DFT results

OH-terminated amorphous Al₂O₃ (7.2 OH nm⁻²), surface Al atom (bonded to 4 O, and to O of the adsorbate; 2.4 Å below the adsorbate-free surface's top heavy atom) beside reacted atomic O (turned into HO2 (with OH from the slab, on Al)), at a coverage of 0.90/nm² by r2SCAN+rVV10 (remark: one small patch, and a learned potential made the glass; the surface is metastable, as it has a lower form; other products may be lower) => smallest bond length d(Al–O) 1.86 Å, longest Al–O bond length 1.95 Å, aluminum–oxygen bond distance to the adsorbate 1.83 Å